First-principles data

According to r2SCAN meta-GGA, neutral antisite carbon on the nitrogen sublattice in CoCN₂ (P6₃/mmc) (pure-element reservoirs, 32-atom supercell) (remark: doubtful) has a formation energy of 1.00 eV.

At the r2SCAN+SOC level, V₃W₄C₂N₅ (P3m1) shows a density of states within about 0.4 eV of the Fermi level of 0.292 states/eV per atom.

According to r2SCAN meta-GGA, Sc₃RuPt₂ intermetallic (P3̄m1) has a volume of 17.1 Å³/atom.

At the HSE06 hybrid DFT level, phosphorus-site lead in skutterudite IrP₃ (Im3̄) (substituted fraction x = 1/24) shows a calculated widest gap near the Fermi level of 0.330 eV and a calculated gap between filled and empty levels of 0.000 eV.

According to PET-OMat-S (machine-learned potential), a neutral vacancy on the phosphorus sublattice (site 2 of 6) in Ga₃Al₄P₆Sb (R3m) (pure-element reservoirs, 42-atom supercell) has a formation energy of 3.88 eV.

According to HSE06 hybrid DFT, the (110) surface plane of HfZr₃Au₂ intermetallic (P4mm) (6.9 Å thick layer) (remark: doubtful: it includes the strain energy of another functional's geometry) has a surface energy of 1.96 J/m2.

At the HSE06 hybrid DFT level, the (110) surface of BaPt2Sb2 (C2/m) (9.5 Å film) shows a calculated band gap of 0.00 eV. Experiment gives bulk BaPt2Sb2 (monoclinic variant of CaBe2Ge2 type, C2/m) a band gap of 0 eV (a metal, no gap).

At the DFT (PBEsol) level, a slab model of the (100) surface of LaAu₂ZnAl intermetallic (thickness of about 8 Å, with substitution of the outermost Al by Ga) shows a calculated band gap of 0.00 eV.

At the r2SCAN meta-GGA level, the (110) surface of NbMoN (P4/nmm) (8.7 Å film) shows a work function of 3.84 eV.

According to vdW-DF2, a neutral vacancy on the titanium sublattice (next to 6 Co and 2 Ti) in Ti₄Co₃ intermetallic (R3̄) (supercell of 28 atoms) has a density of states within about 0.4 eV of the Fermi level of 1.196 states/eV per atom, a net spin moment of the cell of 0.003 μB and a largest spin moment on one atom of 0.001 μB.

According to SevenNet-0 (machine-learned potential), the palladium nickel antimonide Pd₃NiSb₈ (R3̄) has a formation energy of -0.33 eV/atom.

At the r2SCAN meta-GGA level, mercury-site silver in magnesium mercury selenide Mg₃HgSe₄ (Pmn2₁) (substituted fraction x = 1/4) shows a net spin moment of the cell of 0.993 μB and a largest spin moment on one atom of 0.174 μB.

At the HSEsol level, Mg3Y3PtAgAl (P-6) shows a calculated band gap of 0.00 eV.

According to r2SCAN meta-GGA, cobalt-site iron in Co₄B₆O₁₃ (I4̄3m) (substituted fraction x = 1/8) (remark: not the ground state; doubtful: the run may have ended in a false, metastable or unconverged electronic or spin state) has a calculated widest gap near the Fermi level of 1.338 eV and a calculated gap between filled and empty levels of 0.000 eV.

According to r2SCAN meta-GGA, YRhPdIn intermetallic (F4̄3m) has a lattice constant a of 6.680 Å, a density of 9.205 g/cm³, a mean distance to the nearest neighbour of 2.892 Å and a shortest distance between two atoms of 2.892 Å.

At the DFT (PBEsol) level, the (311) fluorite-type PtAl₂ surface (Fm3̄m) (3.6 Å thick layer) shows a surface energy of 1.84 J/m2.